The band of the O-H stretch of hydrogen-bonded OH bonded to Si (one mode per cell) at the reacting site before the step O-H* + Si(nPr)(OMe)3 → O-Si(nPr)(OMe)2* + MeOH on amorphous SiO2 surface model (OH coverage = 4.1 nm⁻²) (A_cell = 1.5 nm²) was studied in rev-vdW-DF2 (remark: such values missed their lab check in r2SCAN+rVV10; one small patch, and a learned potential made the glass), where its harmonic wavenumber equals 3441 cm-1.
Within RPBE at r²SCAN's lattice, Bi on Si's site next to interstitial N in diamond cubic Si in Fd-3m (charge 0, Cs symmetry, local vibrational mode: the 3rd highest of 3, mostly of atoms other than the defect's N) is found to have an ω_harm (64-site cell, 1 k-point) of 572 cm-1.